DFT results

r²SCAN+rVV10 gives the Vac_P^{0} defect (site 3 of 4) in NbTa3P4 (No. 25) (pure-element reservoirs, 32-atom supercell) (remark: doubtful: it includes the strain energy of another functional's geometry) a formation enthalpy of 4.71 eV. r2SCAN meta-GGA gives the Vac_W^{0} defect (site 1 of 2) in W3Zr3N4 (No. 5) (pure-element reservoirs, 30-atom supercell) a formation enthalpy of 0.51 eV.